Simulation summary

Calculations on NbFe3 intermetallic (space group R-3m) with DFT-r2SCAN yield a formation energy per atom of 0.07 eV/atom.